1. gas-phase dissociative ionization e⁻ + AlMe2(OH2) → AlMe2 + H2O⁺ + 2 e⁻: ωB97M-V//ωB97X-D3(BJ) (remark: not checked against measurements) thermochemical onset at 0 K 12.97 eV
2. surface reaction MoOCl₄_ads → MoOCl₃_ads + Cl_ads on Mo(110) with 7.1 × 10¹⁴ cm⁻² of preadsorbed CH₃, A = 1.12 nm²: optB88-vdW//rev-vdW-DF2 (remark: the same calculation in rev-vdW-DF2 missed its lab check on clean surfaces' barriers; the layer rearranges into a higher form than its reference, and a lower one may exist; the barrier may be too high, as the path starts above the reactants' lowest state) transition-state energy relative to the adsorbed reactant 0.87 eV
3. low-density amorphous InGaZnO₄ (5.24 g/cm³), O atom (bonded to 1 In and 2 Ga; 3.83 Å from the defect) at interstitial H (charge +1; as a hydroxyl; nearest metals In at 2.6 Å, Zn at 2.6 Å, Ga at 2.7 Å, In at 2.8 Å and Zn at 2.8 Å): LAK on r2SCAN geometries (remark: such values missed their lab check; a learned potential made the glass) ¹⁷O C_Q 4.12 MHz
4. bare monoclinic HfO2(-111), C atom (bonded to H, 2 C and Ru; one of 7 alike) of intact adsorbed Ru(EtCp)2, coverage 0.76 per nm²: PBEsol ΔSCF on r2SCAN+rVV10 geometries (remark: its lab check passed, but had no case like this) C 1s XPS peak position on a binding-energy scale zeroed at the adsorbate-free surface's vacuum level and calibrated with one measured line 290.08 eV
5. O_i defect in amorphous Ga-Zn oxide, cation ratio Ga:Zn = 2:1, charge 0, as a peroxide ion, with O bonded to Ga at 1.86 Å, Ga at 1.92 Å, and O bonded to Ga at 2.04 Å, Zn at 2.11 Å: r2SCAN (remark: a learned potential made the glass) internuclear separation of the bonded O–O pair 1.480 Å, highest local vibrational mode frequency of the defect (harmonic, frozen host) 863 1/cm, mean atoms-in-molecules (AIM) charge of that oxygen -0.72 e
6. ZnO (space group P6_3mc) doped with 5.9×10²⁰ cm⁻³ of Al replacing 1.39% of the Zn atoms, neutral dopants in a periodic supercell, undoped r2SCAN lattice parameters, without SOC: LAK on r2SCAN geometries (remark: not checked against measurements) relative band velocity at EF (doped/undoped, with the dopant-array band-folding correction) 1, unfolded spectral weight at the Fermi level 99 %, proportion of the band's wavefunction weight on Al sites at E = EF 0.4 %, fraction of the band on the replaced host atom prior to doping, at the Fermi surface 0.7 %
7. H-terminated Si(111) (one H per surface Si atom), etch step (*Si)SiI3 + H2O(g) → *SiH + SiI3(OH)(g) (H2O breaking the last Si-Si back bond), in-plane cell area of 1.15 nm²: r2SCAN+rVV10 (remark: this method missed its lab check on barriers; a lower path may exist) activation energy Ea with respect to the adsorbed reactant state 1.84 eV, TS energy relative to isolated reactants 1.60 eV, Ea,rev (from adsorbed products) 2.55 eV, ΔE_overall (maximum of later-state minus earlier-state energy, incl. desorption) 1.84 eV
8. gas-phase reaction SbH2(OiPr) → SbH2 + OiPr: a collision-limit estimate on PBE0-D3(BJ) (remark: not checked against measurements) log10 of an upper bound on the high-pressure rate constant in s⁻¹ at 200 °C -10.1, log10 of an upper bound on the high-pressure rate constant in s⁻¹ at 300 °C -5.1, log10 of an upper bound on the high-pressure rate constant in s⁻¹ at 400 °C -1.7
9. clean NiSi(010) (Pnma setting, b the shortest axis), Si atom (bonded to O and 3 C) of intact adsorbed SiMe3(OMe), adsorption density 0.89 nm⁻²: r2SCAN on r2SCAN+rVV10 geometries (remark: the thin slab distorts; the surface is metastable, as it has a lower form; the hole is probably overscreened in this small cell) q_Bader(Si) with the core hole (hole charge included) 2.11 e, extra electrons in the adsorbate's Bader volumes with the core hole relative to the ground state (overestimate of charge transfer) 0.42
10. ditungsten nitride [I4₁/amd, #141], crystal structure from r2SCAN: r2SCAN (remark: the lattice has imaginary phonons at 295 K in one or more functionals) mean Fermi velocity vF 5.53 ×10⁵ m/s
11. (001) surface of non-polar orthorhombic (Pbcn) ZrO2, bare, lowest termination found: r2SCAN+rVV10 (remark: not checked against measurements; the Pbcn crystal isn't quite a minimum) surface energy 1.90 J/m²
12. the gas-phase dissociative electron attachment e⁻ + HfCl3(OtBu) → HfCl2(OtBu)⁻ + Cl: PBE0-D3(BJ)//ωB97X-D3(BJ) (remark: not checked against measurements) thermochemical onset at 0 K 4.45 eV